MoMn4Ru [No. 216]
functional: r²SCAN + SOC
orbital moments (spins along a, Mn): 0.022 μB
orbital moments (spins along b, Mn): 0.017 μB

Ni3Pt4Cu [No. 51]
functional: r²SCAN + SOC
orbital moments (spins along c, Cu): -0.006 μB
orbital moments (spins along b, Cu): -0.010 μB

TlCrTiCl6 [No. 15]
functional: r²SCAN + SOC
orbital moments (spins along b, Cr): -0.012 μB

VCr3Pt12 [No. 123]
functional: r²SCAN + SOC
orbital moments (spins along c, V): 0.029 μB
orbital moments (spins along [110], V): 0.036 μB

CoIrGaAl [No. 99]
functional: r²SCAN + SOC
orbital moments (spins along c, Ir): 0.013 μB
orbital moments (spins along a, Co): 0.021 μB
orbital moments (spins along a, Ir): 0.018 μB

VAl [No. 11]
functional: r²SCAN + SOC
orbital moments (spins along [−0.02 0 1], V): -0.013 μB

MnNi9Cu2 [No. 123]
functional: r²SCAN + SOC
orbital moments (spins along c, Mn): 0.013 μB
orbital moments (spins along a, Mn): 0.014 μB

BiMg2FeO6 [No. 146]
functional: r²SCAN + SOC
orbital moments (spins along [0.38 1 −0.01], Fe): 0.015 μB
orbital moments (spins along [1 0.18 0.33], Fe): 0.015 μB

Ca3EuBr8 [No. 166]
functional: r²SCAN + SOC
orbital moments (spins along c, Eu): -0.008 μB
orbital moments (spins along a, Eu): -0.008 μB

Co2Ni6Rh [C2/m]
functional: r²SCAN + SOC
orbital moments (spins along [1 0 −0.69], Co): 0.093 μB
orbital moments (spins along [1 0 −0.69], Rh): 0.067 μB
orbital moments (spins along [0.76 0 1], Co): 0.080 μB
orbital moments (spins along [0.76 0 1], Rh): 0.063 μB

TaMn2Ni9 [No. 123]
functional: r²SCAN + SOC
orbital moments (spins along c, Ta): 0.008 μB
orbital moments (spins along c, Mn): 0.015 μB
orbital moments (spins along a, Ta): 0.011 μB
orbital moments (spins along a, Mn): 0.015 μB

MnPt12Cu3 [P4/mmm]
functional: r²SCAN + SOC
orbital moments (spins along c, Mn): 0.027 μB
orbital moments (spins along a, Mn): 0.030 μB

Ti6FeS2 [P-62m]
functional: r²SCAN + SOC
orbital moments (spins along c, Fe): 0.023 μB
orbital moments (spins along a, Fe): 0.020 μB

C2H12FeN10O6 [No. 2]
functional: r²SCAN + SOC
orbital moments (spins along [1 −0.29 −0.08], Fe): 0.038 μB
orbital moments (spins along [0.13 1 −0.89], Fe): 0.032 μB

AgGaCr4S8 [No. 216]
functional: r²SCAN + SOC
orbital moments (spins along c, Cr): -0.017 μB

CrNiP [No. 189]
functional: r²SCAN + SOC
orbital moments (spins along c, Cr): -0.004 μB
orbital moments (spins along c, Ni): 0.003 μB
orbital moments (spins along a, Cr): -0.010 μB
orbital moments (spins along a, Ni): 0.001 μB